Cd2Mg3ZnSe6 (P1) by hybrid DFT (HSE06) => computed E_g 2.55 eV
W2NbMo (P-1) by hybrid DFT (HSE06) => E_form -0.08 eV/atom
ZrSSe (P21/m), +1.5% biaxial strain parallel to (100), zero out-of-plane strain by PET-OMAD-S+D3(BJ) (machine-learned potential) => E(ε) − E(0) 4.370 meV/atom, average of the two in-plane principal stresses (tension taken as positive) 2.131 GPa
K2TaRuO6 (Fm-3m) by TPSS (remark: doubtful: the cells may be in different spin or electronic states, so their differences needn't come from the stated change) => computed E_g 0.00 eV